First-principles data

crystal & symmetry & system & functional & remark & result \\
\hline
tetragonal sodium hydrogen selenide & P4/nmm & - & rev-vdW-DF2 & doubtful: the cell is unstable against strain in DFT & single-crystal elastic constant C11 -6.30 GPa; single-crystal elastic constant C12 47.65 GPa; single-crystal elastic constant C13 1.63 GPa; single-crystal elastic constant C33 16.25 GPa; single-crystal elastic constant C44 -5.25 GPa \\
cubic Zr4Ni7Ge6 & Im-3m & - & PBEsol & - & ΔE_f -0.69 eV per atom \\
Heusler Co2MnGa & Fm-3m & -2.4% uniaxial strain along [110], other dimensions held & PBEsol & - & mean nearest-neighbor separation 2.400 Å; minimum distance from Ga to its nearest neighbors 2.401 Å; largest Ga–ligand distance in the first coordination shell 2.438 Å \\
trigonal InMnVBr6 & P312 & - & PBEsol & - & ρ_calc 4.444 g/cm^3; mean nearest-neighbor separation 2.614 Å; lattice parameter along the a axis 6.682 Å; length of lattice vector c 6.765 Å; mean distance between the bromine site and the 2 closest atoms 2.581 Å \\
trigonal Mg2Cu & P-3m1 & - & HSE06 & - & density of states N(E) averaged over approximately E_F ± 0.2 eV 0.293 states/eV per atom \\
rhombohedral Ta2Cr3Ru & R-3m & - & PET-OMat-S (machine-learned potential) & - & lowest optical phonon frequency at Γ (imaginary shown as negative) 110.8 cm^-1 \\
orthorhombic Ta2NiPt & Pmm2 & at 2 GPa & r2SCAN+SOC & - & density of states N(E) averaged over approximately E_F ± 0.2 eV 0.914 states/eV per atom; mean Fermi velocity ⟨v_F⟩ 3.185 10⁵ m/s \\
tetragonal UMn2Ge2 & I4/mmm & +2.4% biaxial strain in the (001) plane & HSE06 & doubtful & E_strained − E_unstrained 9.632 meV per atom; average in-plane stress (σ_xx + σ_yy)/2 (tensile > 0) 3.001 GPa \\
rhombohedral carbon disulfide & R-3c & at 1 GPa & LDA & - & atomic volume 20.8 Å3/atom \\
triclinic ZnCuMo2O8 & P-1 & at 16 GPa & r2SCAN & - & calculated band gap 0.68 eV \\
triclinic C12H10Cl2HgN2O4 & P-1 & at 0.5 GPa & DD-PBE0 & - & calculated E_g (direct) 4.807 eV \\
BaSrLi2Sb2 & P-3m1 & - & PBEsol & - & conduction-band effective mass 0.35 mₑ \\
BaSr2CaS4 & Cmmm & -1% biaxial strain in the (001) plane & PBEsol+D3 & - & atomic volume 26.1 Å3/atom \\
orthorhombic GaAl2N3 & Amm2 & - & PBEsol & - & conduction-band effective mass 0.26 mₑ \\
orthorhombic AgAu4SbSn2 & Pmm2 & - & PBEsol & - & ΔE_f 0.01 eV per atom \\
HfS2I2 & P-1 & - & HSE06+D3 & - & atomic volume 31.2 Å3/atom \\
monoclinic ordered PbSe0.6Te0.4 & C2/m & at 1.5 GPa & PBEsol & - & atomic volume 29.5 Å3/atom \\
trigonal Fe2Ni3Ge & P-3m1 & at 3 GPa & PBEsol & - & atomic volume 11.0 Å3/atom \\
monoclinic ordered Cs0.5Rb0.5O & C2/c & - & PBEsol & - & atomic volume 23.6 Å3/atom \\
Ba3Al2In4 & C2/m & - & r2SCAN & without LO-TO splitting & ω_max(Γ) 241 cm^-1 \\
tetragonal Fe4Co3Pd & I4/mmm & - & RPA@PBEsol & doubtful: it includes the strain energy of another functional's geometry & ΔE_f -0.03 eV per atom \\
PtAg2CuSn2 & Immm & - & SevenNet-l3i5 (machine-learned potential) & - & ΔE_f -0.08 eV per atom \\
orthorhombic Y2TaCo2 & Immm & -1.5% biaxial strain in the (001) plane & PBEsol & - & atomic volume 18.3 Å3/atom \\
tetragonal Fe2AgGa3 & P4/mmm & - & r2SCAN & doubtful: it includes the strain energy of another functional's geometry & ΔE_f 0.13 eV per atom \\
BeAu2GeO4 & I-4 & - & SevenNet-0 (machine-learned potential) & - & ΔE_f -1.06 eV per atom \\
ilmenite-type MgGeO3 & R-3 & +1% uniaxial strain along [0001], other dimensions held & PBEsol & - & conduction-band effective mass 0.33 mₑ \\
monoclinic C18H14N2O2Te2 & P21/c & - & rVV10 & - & Voigt–Reuss–Hill shear modulus 5.55 GPa; aggregate Young's modulus Y (VRH) 14.91 GPa; ν_VRH 0.344 \\
tetragonal La2Cr2CSi2 & I4/mmm & - & vdW-DF3-opt2 & - & atomic volume 18.0 Å3/atom \\
triclinic Na2H16SO12 & P-1 & +1.5% biaxial strain in the (001) plane & rVV10 & - & conduction-band effective mass 0.51 mₑ \\
orthorhombic Au2GaSb2 & Cmc21 & - & HSE06 & - & atomic volume 24.0 Å3/atom \\
tetragonal CaHfN2 & I41/amd & - & HSE06 & - & calculated E_g (direct) 1.084 eV; median energy of optical transitions 5.987 eV \\
triclinic RbKH2S2O6 & P1 & - & PBEsol & - & conduction-band effective mass 1.38 mₑ \\